Computed values

Formula	Space group	Case	Theory	Remark	Result
Mg3Pt12Ge	P4/mmm	neutral Mg-on-Pt antisite (site 3 of 5), 32-atom cell	r2SCAN	-	mean outward shift of the defect site's first shell of neighbours -0.011 Å; largest shift of a host atom 0.049 Å
monoclinic Ga₂Al₄N₃P₃	Cm, #8	neutral Al vacancy (V_Al) (site 4 of 4), 48 atoms per supercell	r2SCAN	doubtful: the result may have an error that comes from the set-up or the analysis	mean outward shift of the defect site's first shell of neighbours 0.375 Å
triclinic LaAu₉Zn₃	P1̄, #2	neutral Au vacancy (V_Au) (12-fold site), 26 atoms per supercell	r2SCAN	-	mean outward shift of the defect site's first shell of neighbours -0.091 Å; largest shift of a host atom 0.462 Å
tetragonal Cs₄TeHI	I4mm, #107	neutral antisite Te on the I sublattice (Te_I), 35 atoms per supercell	r2SCAN	-	mean outward shift of the defect site's first shell of neighbours -0.085 Å; largest shift of a host atom 0.196 Å
vacancy-ordered double perovskite Cs2TeBr6	Fm-3m	neutral Br vacancy, 36-atom cell	r2SCAN	-	mean outward shift of the defect site's first shell of neighbours -0.202 Å; largest shift of a host atom 0.202 Å
tetragonal Ge₂Si₅	I4̄m2, #119	neutral Ge vacancy (V_Ge) (site 1 of 2), 70 atoms per supercell	r2SCAN	-	mean outward shift of the defect site's first shell of neighbours -0.298 Å; largest shift of a host atom 0.406 Å
rhombohedral GeSi₅	R3, #146	neutral Ge vacancy (V_Ge) (site 2 of 2), 48 atoms per supercell	PBEsol	-	mean outward shift of the defect site's first shell of neighbours -0.459 Å; largest shift of a host atom 0.520 Å
triclinic MnCr₂Se₄	P1̄, #2	neutral Mn vacancy (V_Mn), 28 atoms per supercell	PBEsol	-	mean outward shift of the defect site's first shell of neighbours -0.034 Å; largest shift of a host atom 0.085 Å
tetragonal RuCu₃Al₄	P4/mmm, #123	neutral antisite Cu on the Ru sublattice (Cu_Ru), 32 atoms per supercell	r2SCAN	-	mean outward shift of the defect site's first shell of neighbours 0.017 Å; largest shift of a host atom 0.019 Å
tetragonal MgRh₄Ge₆	I4̄2m, #121	neutral Rh vacancy (V_Rh), 33 atoms per supercell	r2SCAN	-	mean outward shift of the defect site's first shell of neighbours -0.062 Å; largest shift of a host atom 0.296 Å
monoclinic Ac₂MnNiO₆	C2/m, #12	neutral Ni vacancy (V_Ni), 40 atoms per supercell	r2SCAN	-	mean outward shift of the defect site's first shell of neighbours 0.092 Å; largest shift of a host atom 0.156 Å
tetragonal MgSc₄Ag₅	P4/mmm, #123	neutral Ag vacancy (V_Ag) (site 3 of 3), 40 atoms per supercell	r2SCAN	-	mean outward shift of the defect site's first shell of neighbours -0.081 Å; largest shift of a host atom 0.125 Å
KAsS3	P21	neutral K vacancy, 30-atom cell	r2SCAN	-	mean outward shift of the defect site's first shell of neighbours 0.021 Å; largest shift of a host atom 0.210 Å
tetragonal FeCo₂PtNi₄	P4mm, #99	neutral antisite Fe on the Co sublattice (Fe_Co), 32 atoms per supercell	PBEsol	-	mean outward shift of the defect site's first shell of neighbours 0.010 Å; largest shift of a host atom 0.027 Å
In4Al3AsSb6	Cm	neutral In vacancy (site 2 of 4), 42-atom cell	PBEsol	-	mean outward shift of the defect site's first shell of neighbours -0.526 Å; largest shift of a host atom 0.734 Å
SnGeSb4Te8	Pm	neutral Sb vacancy (site 2 of 4), 28-atom cell	r2SCAN+rVV10	-	mean outward shift of the defect site's first shell of neighbours -0.053 Å; largest shift of a host atom 0.424 Å
triclinic MgCoZn₁₁	P1̄, #2	neutral Zn vacancy (V_Zn) (next to 1 Co, 1 Mg and 12 Zn), 26 atoms per supercell	r2SCAN	doubtful: a label or description may not fit the structure that was computed	mean outward shift of the defect site's first shell of neighbours -0.145 Å
Ba3Mg2In7	C2/m	neutral In vacancy (6-fold site), 36-atom cell	r2SCAN	-	mean outward shift of the defect site's first shell of neighbours -0.064 Å; largest shift of a host atom 0.097 Å
Mg2TiGa	P4/mmm	neutral Ti vacancy, 32-atom cell	r2SCAN	-	mean outward shift of the defect site's first shell of neighbours -0.044 Å; largest shift of a host atom 0.157 Å
triclinic Rh₃CoNi₃Al₇	P1, #1	neutral Ni vacancy (V_Ni) (next to 8 Al, 2 Ni and 4 Rh), 28 atoms per supercell	r2SCAN	-	mean outward shift of the defect site's first shell of neighbours -0.021 Å; largest shift of a host atom 0.106 Å
hexagonal UNi₂	P6₃/mmc, #194	neutral antisite U on the Ni sublattice (U_Ni) (site 2 of 2), 36 atoms per supercell	PBEsol	-	mean outward shift of the defect site's first shell of neighbours 0.114 Å; largest shift of a host atom 0.201 Å
rhombohedral Ta₂NbFe₉	R3̄m, #166	neutral Fe vacancy (V_Fe) (site 2 of 3), 36 atoms per supercell	r2SCAN	-	mean outward shift of the defect site's first shell of neighbours -0.104 Å; largest shift of a host atom 0.133 Å
Hg7SeTe6	Cm	neutral Te vacancy (site 1 of 6), 42-atom cell	r2SCAN	-	mean outward shift of the defect site's first shell of neighbours -0.119 Å; largest shift of a host atom 0.951 Å
rhombohedral Rh₄CuAl₃	R3̄m, #166	neutral Al vacancy (V_Al) (8-fold site), 32 atoms per supercell	r2SCAN	-	mean outward shift of the defect site's first shell of neighbours 0.000 Å; largest shift of a host atom 0.046 Å